Calculated properties

According to HSEsol, Cs<sub>2</sub>Ba<sub>3</sub>SnCl<sub>4</sub> (space group Immm) has a formation energy per atom of -1.85 eV/atom.

At the r2SCAN meta-GGA level, zinc cyanamide (space group Fdd2) shows a net magnetization of 0.00 μ_B/atom.

At the r2SCAN meta-GGA level, Fe<sub>2</sub>CoH (space group Immm) shows a max. atomic moment of 2.75 Bohr magnetons, a saturation magnetic polarisation J<sub>s</sub> of 2.24 T, an absolute spin polarisation at the Fermi level of 61 % and an energy advantage of parallel spin alignment over the best alternative arrangement of 167 meV per magnetic atom.

According to DFT (PBEsol), Ag<sub>2</sub>Re<sub>4</sub>O<sub>13</sub> (space group P2/m) has a net magnetization of 0.00 μ_B/atom.

According to DFT (PBE), Sc<sub>3</sub>Hf (space group P-6m2) has a calculated bandgap of 0.00 eV.

According to r2SCAN meta-GGA, ZrCu2Zn (space group Fm-3m) has a bulk modulus B of 137 GPa.

At the r2SCAN meta-GGA level, K<sub>3</sub>LiSb<sub>4</sub>O<sub>12</sub> (space group R3) shows a calculated smallest direct gap of 2.65 eV.

According to r2SCAN meta-GGA, PdBe<sub>5</sub> (space group F-43m) has a shear modulus of elasticity of 142 GPa and an elastic modulus of 325 GPa.